Crystal & System & Functional & Remark & Result \\
\hline
conversion of H3PO4 and Ge(OH)3(OSiH3) to P(O)(OH)2(OGe(OH)3) and SiH3(OH) in aqueous medium & 1 M undissociated species in pure water, implicit solvent only & PBE0-D3(BJ)/SMD//B3LYP-D4 & checked against only a few measurements & Gibbs free energy of reaction at 25 °C 6.0 kJ/mol \\
amorphous SiO2 on amorphous InGaZnO4 & model's 6 O atoms bonded to two In and one Si in the amorphous SiO2 in a stack & PBEsol on HSE06 geometries & atoms' shifts narrowly missed their lab check; one small model of the interface; includes this model's interface dipole & average initial-state binding-energy shift ΔEB of the O 1s level from its mean in the interior of the amorphous InGaZnO4 -0.13 eV; minimum initial-state O 1s core-level shift relative to the mean line inside the amorphous InGaZnO4 -0.79 eV; highest initial-state O 1s CLS from the average line in the interior of the amorphous InGaZnO4 0.40 eV \\
an isolated pair of neutral C and Ca atoms & lowest electronic state found, head-on collision, by centre-of-mass energy & scalar-relativistic r2SCAN & not checked against measurements & apsis of the collision at 1 eV 1.501 Å; apsis of the collision at 3 eV 1.363 Å; apsis of the collision at 10 eV 1.146 Å; apsis of the collision at 30 eV 0.941 Å; apsis of the collision at 100 eV 0.727 Å; apsis of the collision at 300 eV 0.521 Å \\
amorphous In-Ga-Zn-O (In:Ga:Zn = 1:3:6) & O atom (bonded to 3 Zn at 1.83 to 1.89 Å), no defects, quench #3 & HSE06 on r2SCAN geometries & such values missed their lab check; a learned potential made the glass & ¹⁷O QCC (C_Q) 5.20 MHz \\
[Hf(NH2O)(OH)(H2O)5]2+ cation in aqueous media & distorted dodecahedral, singlet, ligand bound by 1 O on N and 1 amine N; ligand, in any protonation state: hydroxylamine & B3LYP-D4/C-PCM with no outer waters & - & distance from the most positive H to its bonded O atom 0.972 Å; vibrational zero-point energy 440.1 kJ/mol; coordination number of Hf 8 \\
reaction cyclo[C(CH(CH3)2)CHCHC(CH3)(O)CHCH]* → cymene* + O* on Ru(10-11) & cymene: p-cymene & rev-vdW-DF2 & - & C-O bond length in the transition state (breaking bond) 2.00 Å; absolute value of the transition-state imaginary frequency, frozen slab 308 cm⁻¹; Q_ads^TS (Bader, net) -1.03 e; ΔE_ZPE‡ for the forward reaction -0.06 eV \\
non-crystalline HfO2 with 6.7 F atoms per square nanometre & reaction Hf* + 4 F* + 4 Si(CH3)3(OCH3)(g) → Hf vacancy + Hf(OCH3)4(g) + 4 SiF(CH3)3(g) at a top Hf atom (originally bonded to 5 F and 1 O), 1.19 nm² surface cell & RPBE//r2SCAN+rVV10 & r2SCAN+rVV10 missed its lab check on which materials etch; one patch of a glass that a learned potential made; the surface is metastable, as it has a lower form & overall reaction energy, normalized per atom removed 1.16 eV \\
CoCp2 adsorbed on bare monoclinic ZrO2(-111) & 0.75 intact molecules per nm² & r2SCAN+rVV10 & - & shortest C-Zr bond length between adsorbate and surface 2.98 Å; largest Co-C bond length change upon adsorption -0.046 Å; largest adsorption-induced change in C-C bond length 0.020 Å \\